Calculated properties

CaAl4S7 in Pmn21 by r2SCAN → elastic constant (C11) 51.5 GPa, elastic constant (C12) 12.8 GPa, elastic constant (C13) 6.4 GPa, elastic constant (C22) 57.7 GPa, elastic constant (C23) -0.1 GPa, elastic constant (C33) 50.9 GPa
InAgGeS4 in I-4, #82 by r²SCAN+rVV10 and r²SCAN → elastic constant (C16) -0.2 GPa
Mn5LaSr4O13 in Pm, #6 by r²SCAN+U and HSE06 → elastic constant (C44) 92.3 GPa, elastic constant (C55) 77.2 GPa, elastic constant (C66) 86.8 GPa, elastic constant (C15) 6.2 GPa, elastic constant (C25) -7.2 GPa, elastic constant (C35) -14.7 GPa
SeS2 in C2 by r²SCAN+rVV10 and r²SCAN → elastic constant (C11) 15.2 GPa, elastic constant (C12) 7.7 GPa, elastic constant (C13) 13.8 GPa, elastic constant (C22) 17.1 GPa, elastic constant (C23) 17.0 GPa, elastic constant (C33) 108 GPa
SrSi6N8 in Imm2, #44 by r2SCAN → elastic constant (C44) 84.9 GPa, elastic constant (C55) 132 GPa, elastic constant (C66) 93.5 GPa
MnY4OS6 in P63mc, #186 by r²SCAN and HSE06 → elastic constant (C11) 130 GPa, elastic constant (C12) 61.9 GPa, elastic constant (C13) 52.4 GPa, elastic constant (C33) 168 GPa, elastic constant (C44) 29.8 GPa
silver aluminium telluride in Pmn21, #31 by r²SCAN+rVV10 and r²SCAN → elastic constant (C11) 64.4 GPa, elastic constant (C12) 27.8 GPa, elastic constant (C13) 37.9 GPa, elastic constant (C22) 71.1 GPa, elastic constant (C23) 39.4 GPa, elastic constant (C33) 57.9 GPa
HgAsP in R3m, #160 by r²SCAN+rVV10 and r²SCAN → elastic constant (C11) 100 GPa, elastic constant (C12) 23.2 GPa, elastic constant (C13) 11.2 GPa, elastic constant (C33) 29.3 GPa, elastic constant (C44) 4.3 GPa, elastic constant (C14) 0.7 GPa
LaCsP4O12 in P21, #4 by r2SCAN → elastic constant (C11) 88.4 GPa, elastic constant (C12) 32.2 GPa, elastic constant (C13) 25.2 GPa, elastic constant (C22) 79.5 GPa, elastic constant (C23) 30.7 GPa, elastic constant (C33) 70.2 GPa
CsLiSO3·2H2O in Cm, #8 by r2SCAN → elastic constant (C44) 6.9 GPa, elastic constant (C55) 8.2 GPa, elastic constant (C66) 5.8 GPa, elastic constant (C15) 0.5 GPa, elastic constant (C25) -1.4 GPa, elastic constant (C35) -0.3 GPa
Mg2TeSe in I-42d by r²SCAN+rVV10 and r²SCAN → elastic constant (C11) 55.9 GPa, elastic constant (C12) 38.7 GPa, elastic constant (C13) 38.8 GPa, elastic constant (C33) 55.6 GPa, elastic constant (C44) 22.2 GPa, elastic constant (C66) 21.7 GPa
MnBi12O20 in C2, #5 by r²SCAN+U and PBEsol+U → elastic constant (C11) 88.1 GPa, elastic constant (C12) 19.6 GPa, elastic constant (C13) 50.6 GPa, elastic constant (C22) 108 GPa, elastic constant (C23) 34.0 GPa, elastic constant (C33) 104 GPa
BaCa(BO3)F in Cm by r2SCAN → elastic constant (C11) 124 GPa, elastic constant (C12) 55.0 GPa, elastic constant (C13) 49.4 GPa, elastic constant (C22) 155 GPa, elastic constant (C23) 45.6 GPa, elastic constant (C33) 128 GPa
CuBSe2 in Pna21, #33 by r2SCAN → elastic constant (C11) 170 GPa, elastic constant (C12) 66.6 GPa, elastic constant (C13) 46.2 GPa, elastic constant (C22) 173 GPa, elastic constant (C23) 46.6 GPa, elastic constant (C33) 208 GPa
GaSr3Na3As4 in P63mc, #186 by r²SCAN+rVV10 and r²SCAN → elastic constant (C11) 69.5 GPa, elastic constant (C12) 23.5 GPa, elastic constant (C13) 19.8 GPa, elastic constant (C33) 75.7 GPa, elastic constant (C44) 23.8 GPa
Mo2TiSr3O9 in C2, #5 by r²SCAN+U and PBEsol+U → elastic constant (C44) 107 GPa, elastic constant (C55) 113 GPa, elastic constant (C66) 92.4 GPa, elastic constant (C15) 28.4 GPa, elastic constant (C25) -22.3 GPa, elastic constant (C35) 4.4 GPa
ordered BeTe0.5S0.5 in I-42d, #122 by r2SCAN → elastic constant (C11) 128 GPa, elastic constant (C12) 47.8 GPa, elastic constant (C13) 49.5 GPa, elastic constant (C33) 128 GPa, elastic constant (C44) 68.0 GPa, elastic constant (C66) 66.4 GPa
WZn2MgN4 in I-42m, #121 by r2SCAN → elastic constant (C11) 220 GPa, elastic constant (C12) 119 GPa, elastic constant (C13) 123 GPa, elastic constant (C33) 197 GPa, elastic constant (C44) 88.5 GPa, elastic constant (C66) 92.2 GPa
NbNaS6 in Cc, #9 by r2SCAN → elastic constant (C11) 28.3 GPa, elastic constant (C12) 16.5 GPa, elastic constant (C13) 18.2 GPa, elastic constant (C22) 30.3 GPa, elastic constant (C23) 13.8 GPa, elastic constant (C33) 69.9 GPa
ordered CuGaTe1.5Se0.5 in C2, #5 by r²SCAN+rVV10 and r²SCAN → elastic constant (C44) 39.0 GPa, elastic constant (C55) 26.1 GPa, elastic constant (C66) 39.9 GPa, elastic constant (C15) -10.4 GPa, elastic constant (C25) 0.5 GPa, elastic constant (C35) 9.6 GPa
ordered ZnGe0.5Si0.5N2 in P21, #4 by r2SCAN → elastic constant (C11) 362 GPa, elastic constant (C12) 94.1 GPa, elastic constant (C13) 138 GPa, elastic constant (C22) 414 GPa, elastic constant (C23) 106 GPa, elastic constant (C33) 348 GPa
VNbSrO6 in P3, #143 by r2SCAN → elastic constant (C11) 208 GPa, elastic constant (C12) 97.5 GPa, elastic constant (C13) 52.9 GPa, elastic constant (C33) 105 GPa, elastic constant (C44) 40.3 GPa, elastic constant (C14) -7.4 GPa
RuCoCaO6 in P312, #149 by PBEsol+U → elastic constant (C11) 241 GPa, elastic constant (C12) 132 GPa, elastic constant (C13) 64.4 GPa, elastic constant (C33) 108 GPa, elastic constant (C44) 40.7 GPa, elastic constant (C15) -14.5 GPa
ullmannite-type IrSbSe in P213, #198 by r2SCAN → elastic constant (C11) 293 GPa, elastic constant (C12) 67.9 GPa, elastic constant (C44) 77.6 GPa